DFT results

Q: What does HSE06@PBE give for NaZnBO3 (space group C2/c)?
A: The computed band gap is 4.9 eV.